Computed values

formula	space group	system	theory	calculated energy gap [eV]	lab value
PtNi₂CuTi₄ intermetallic	#99	using the PtNi₂CuAl₄ cell parameters	vdW-DF-cx	0.0	-
Nb₃TaAs₄Se₄	#5	-	HSEsol	0.0	-
RbCuMnTe₂ (rubidium copper manganese telluride)	#119	+2.4% uniaxial deformation along [001], cell otherwise fixed	HSE12s	2.0	-
TaWNb₂S₈ (tantalum tungsten niobium sulfide)	#156	-	rVV10	0.0	-
CuAlSiTe4	I-4	-3% biaxial strain in the (001) plane, other dimensions held	M06-HF	6.0	-
Na6Si2O7	P2/c	+1% biaxial strain in the (001) plane	HSE06	5.0	-
VW3Se6Te2	P-6m2	-	r2SCAN	0.0	-
A15 CoV₃	-	ε_[001] = -2%, uniaxial	HSE06	0.0	-
Ge₃ZrO₈	#111	using the Hf₃ZrO₈ cell parameters	HSE06	1.4	-
chalcopyrite copper gallium diselenide	-	-	HSE06	1.4	band gap = 1.68 eV (bulk)
TaMo2S5Te	P3m1	-	HSE06+D3(BJ)	0.0	-
Ti₃NbCo₄ intermetallic	#166	-	BEEF-vdW	0.0	-
lead telluride	#194	ε_[0001] = -1%, uniaxial	PBEsol0	0.8	unstrained PbTe (phase not stated): band gap = 0.3 eV (thermal gap from high-temperature conductivity, approximate, intrinsic conductivity slope)
Ag5Ge	C2/m	-	r2SCAN	0.0	-
BeHg₂SeTe₂	#156	-	PBE0	1.1	-
Sn2HfPbO6	P4mm	-	GW (G0W0 from r2SCAN)	2.8	-